crystal, symmetry, case, theory, calculated band gap [eV]
AgGaP2S6, C2, -, HSE06+D3(BJ), 2.05
rhombohedral Al1 Au1 Se2, No. 166, -, hybrid DFT (HSE06), 1.97
monoclinic Ag4 Ni1 Sn1, No. 12, on the lattice of PdAg4Sn, HSEsol, 0.00
hexagonal Al3 Pd2 Y1, No. 191, on the lattice of YCu2Al3, DFT (r2SCAN), 0.00
MgHg2SSe2, Cmc21, -, BLYP, 0.18
Na2InGaH4, Amm2, "+2.4% uniaxial strain along [001], other dimensions held", hybrid DFT (HSE06), 1.37
NaLiAg2HfS4, P-42m, -2% biaxial strain in the (001) plane, evGW0@r²SCAN, 3.08
monoclinic Ge4 S4 Se1 Sn2 Te1, No. 8, -1.5% biaxial strain in the (001) plane, DFT (LDA), 0.00
monoclinic Ag1 In4 Sb1, No. 12, -, HISS+SOC, 0.00
cubic As1 Rh1 Ti1, No. 216, -, B1WC, 1.76
trigonal Cl2 H1 K3, No. 164, +1.5% uniaxial strain along [11-20], DFT (r2SCAN), 4.12
LaBiO2Te, I4mm, -, hybrid DFT (HSE06), 1.39